- amorphous 4:1:1 indium-gallium-zinc oxide, In atom (bonded to 5 O; 3.14 Å from the defect) at an O vacancy with one H 2.5 Å away (charge -1; as H on metal; the missing O was bonded to 4 In; the metals nearest to the vacant site are In at 1.9 Å, In at 2.0 Å, In at 2.0 Å, In at 2.4 Å and In at 3.7 Å): LAK on r2SCAN geometries (remark: such values missed their lab check, which had only other elements; a learned potential made the glass; the structure isn't a minimum in HSE06; it may ionize in a larger cell; metals trap two of the electrons, and in HSE06 such forms are almost never as stable as charge +1; includes a lasting rearrangement of the glass) indium-115 quadrupolar coupling C_Q 232 MHz
- amorphous indium-zinc oxide (2:1 In:Zn), In atom (bonded to 6 O at 2.09 to 2.42 Å), defect-free, melt-quenched sample 7: DFT-r2SCAN (remark: such values missed their lab check, which had only other elements; a learned potential made the glass) indium-115 quadrupolar coupling C_Q 218 MHz, quadrupole asymmetry parameter η 0.65
- amorphous indium-zinc oxide (5:1 In:Zn), In atom (bonded to 5 O; 2.93 Å from the defect) at an O vacancy holding one H (charge +1; as H on metal; the missing O was bonded to 4 In; nearest metals In at 2.0 Å, In at 2.4 Å, In at 2.4 Å, In at 2.9 Å and In at 3.4 Å): LAK on r2SCAN geometries (remark: such values missed their lab check, which had only other elements; a learned potential made the glass) indium-115 quadrupolar coupling C_Q -326 MHz
- amorphous indium-zinc oxide (1:1 In:Zn), In atom (bonded to 6 O; 3.72 Å from the defect) at an O vacancy (charge 0; the missing O was bonded to 2 In and 2 Zn; nearest metals In at 1.7 Å, In at 2.0 Å, Zn at 2.1 Å, Zn at 2.5 Å and In at 3.6 Å): HSE06 on r2SCAN geometries (remark: such values missed their lab check, which had only other elements; a learned potential made the glass) indium-115 quadrupolar coupling C_Q 171 MHz
- amorphous indium-gallium oxide (2:1 In:Ga), In atom (bonded to 6 O at 2.12 to 2.33 Å), defect-free, melt-quenched sample 4: HSE06 on r2SCAN geometries (remark: such values missed their lab check, which had only other elements; a learned potential made the glass) indium-115 quadrupolar coupling C_Q -139 MHz
- amorphous 3:2:1 indium-gallium-zinc oxide, In atom (bonded to 6 O at 2.06 to 2.29 Å), defect-free, melt-quenched sample 7: DFT-r2SCAN (remark: such values missed their lab check, which had only other elements; a learned potential made the glass) indium-115 quadrupolar coupling C_Q -173 MHz, quadrupole asymmetry parameter η 0.08
- amorphous indium-gallium oxide (3:1 In:Ga), In atom (bonded to 7 O at 2.11 to 2.64 Å), defect-free, melt-quenched sample 7: HSE06 on r2SCAN geometries (remark: such values missed their lab check, which had only other elements; a learned potential made the glass) indium-115 quadrupolar coupling C_Q 282 MHz
- amorphous indium-gallium oxide (1:1 In:Ga), In atom (with a share of the trapped electrons; neighbours O at 2.14, 2.22, 2.23, 2.25 and 2.42 Å; nearest metal Ga at 2.64 Å; 2.36 Å from the defect) at an O vacancy holding one H (charge -1; as H on metal; the missing O was bonded to 3 In and 1 Ga; nearest metals Ga at 1.5 Å, In at 2.4 Å, In at 2.4 Å, In at 2.5 Å and Ga at 3.6 Å): HSE06 on r2SCAN geometries (remark: such values missed their lab check, which had only other elements; a learned potential made the glass; it may ionize in a larger cell; metals trap two of the electrons, and in HSE06 such forms are almost never as stable as charge +1; the sign means little, as η is near 1) indium-115 quadrupolar coupling C_Q -380 MHz, quadrupole asymmetry parameter η 0.93
- amorphous 3:1:1 indium-gallium-zinc oxide, In atom (bonded to 6 O at 2.12 to 2.32 Å), defect-free, melt-quenched sample 5: DFT-r2SCAN (remark: such values missed their lab check, which had only other elements; a learned potential made the glass) indium-115 quadrupolar coupling C_Q 127 MHz, quadrupole asymmetry parameter η 0.52
- amorphous indium-zinc oxide (1:3 In:Zn), In atom (bonded to 5 O; to 6 O without the defect; 2.75 Å from the defect) at two interstitial H from a split H2 (charge 0; as one H on metal and a hydroxyl; the metals nearest to either H are Zn at 1.6 Å, Zn at 1.7 Å, Zn at 2.5 Å, Zn at 2.5 Å and In at 2.7 Å): DFT-r2SCAN (remark: such values missed their lab check, which had only other elements; a learned potential made the glass; includes a lasting rearrangement of the glass) indium-115 quadrupolar coupling C_Q 231 MHz, quadrupole asymmetry parameter η 0.36
- amorphous indium-zinc oxide (1:5 In:Zn), In atom (with a share of the trapped electrons; neighbours O at 2.12, 2.15 and 2.20 Å; nearest metal Zn at 2.73 Å; 4.56 Å from the defect) at interstitial H (charge -1; as a hydroxyl; nearest metals Zn at 2.4 Å, Zn at 2.6 Å, Zn at 2.7 Å, Zn at 2.9 Å and Zn at 3.0 Å): DFT-r2SCAN (remark: such values missed their lab check, which had only other elements; a learned potential made the glass; it may ionize in a larger cell; metals trap two of the electrons, and in HSE06 such forms are almost never as stable as charge +1) indium-115 quadrupolar coupling C_Q -225 MHz, quadrupole asymmetry parameter η 0.65
- a-In2O3, In atom (bonded to 5 O; 3.49 Å from the defect) at interstitial H (charge +1; as a hydroxyl; nearest metals In at 2.6 Å, In at 2.7 Å, In at 3.1 Å, In at 3.3 Å and In at 3.4 Å): HSE06 on r2SCAN geometries (remark: such values missed their lab check, which had only other elements; a learned potential made the glass; includes a lasting rearrangement of the glass) indium-115 quadrupolar coupling C_Q 265 MHz
- amorphous 1:4:1 indium-gallium-zinc oxide, In atom (bonded to 5 O; 3.00 Å from the defect) at interstitial H (charge -1; as H on metal; nearest metals In at 1.8 Å, In at 3.0 Å, Ga at 3.1 Å, Ga at 3.2 Å and Ga at 3.2 Å): DFT-r2SCAN (remark: such values missed their lab check, which had only other elements; a learned potential made the glass; usually not the lowest form at this charge; includes a lasting rearrangement of the glass) indium-115 quadrupolar coupling C_Q 297 MHz, quadrupole asymmetry parameter η 0.51
- amorphous InGaZnO4 of low density (4.75 g/cm³), In atom (bonded to 5 O; 3.77 Å from the defect) at interstitial H (charge -1; as a hydroxyl; nearest metals Zn at 2.6 Å, Zn at 2.7 Å, In at 3.0 Å, Ga at 3.5 Å and In at 3.8 Å): DFT-r2SCAN (remark: such values missed their lab check, which had only other elements; a learned potential made the glass; the structure isn't a minimum in HSE06; metals trap two of the electrons, and in HSE06 such forms are almost never as stable as charge +1; includes a lasting rearrangement of the glass) indium-115 quadrupolar coupling C_Q 258 MHz, quadrupole asymmetry parameter η 0.44
- amorphous 5:1:3 indium-gallium-zinc oxide, In atom (bonded to 6 O; 3.32 Å from the defect) at interstitial H (charge -1; as H on metal; nearest metals Zn at 1.7 Å, In at 1.9 Å, Zn at 2.6 Å, In at 3.2 Å and In at 3.3 Å): DFT-r2SCAN (remark: such values missed their lab check, which had only other elements; a learned potential made the glass; usually not the lowest form at this charge; includes a lasting rearrangement of the glass) indium-115 quadrupolar coupling C_Q -145 MHz, quadrupole asymmetry parameter η 0.20
- amorphous In-Ga-Zn oxide (In:Ga:Zn = 2:3:1), In atom (bonded to 5 O; to 6 O without the defect; 2.81 Å from the defect) at an O vacancy holding one H (charge -1; as H on metal; the missing O was bonded to 1 In, 2 Ga and 1 Zn; nearest metals Ga at 1.6 Å, Ga at 1.8 Å, Zn at 2.5 Å, In at 2.8 Å and Ga at 3.3 Å): HSE06 on r2SCAN geometries (remark: such values missed their lab check, which had only other elements; a learned potential made the glass; metals trap two of the electrons, and in HSE06 such forms are almost never as stable as charge +1) indium-115 quadrupolar coupling C_Q 241 MHz